When a metal with a share of the trapped electrons at an O vacancy (charge 0) in low-density a-InGaZnO$_{4}$ model with ρ = 5.53 g·cm⁻³ is calculated with LAK on r2SCAN geometries (remark: such values missed their lab check; a learned potential made the glass; some sites may ionize in a larger cell), the absolute ⁶⁷Zn C_Q (mean of 11 sites where that metal is Zn) is 31.4 MHz, the minimum magnitude of the ⁶⁷Zn quadrupolar coupling constant C_Q over 11 sites where that atom is Zn is 7.9 MHz, the upper end of the range of ⁶⁷Zn C_Q magnitudes across 11 sites occupied by zinc is 48.0 MHz, the spread (1 s.d.) in the absolute value of the nuclear quadrupole coupling constant C_Q of ⁶⁷Zn among 11 sites where the atom is zinc is 14.5 MHz, the size of the quadrupole coupling C_Q of ⁶⁷Zn (mean over the 5 sites where it's bonded to 2 O) is 42.4 MHz and the size of the quadrupole coupling C_Q of ⁶⁷Zn (mean over the 6 sites where it's bonded to 3 O) is 22.2 MHz.